DFT results

When initially bare 4H-SiC(11-20) after adsorption of 29.8 F per nm² (cell area 1.07 nm²) is calculated with r²SCAN+rVV10 (remark: a rebuilt layer, which a real surface needn't reach; from a provisional projection), the mean ICOHP in the unmodified structure for the back bonds to C that remain intact when surface Si binds 3 added F and is lifted is -9.51 eV and the ⟨ICOHP⟩ of intact Si–C back bonds after modification (lifted surface Si carrying 3 added F) is -7.25 eV.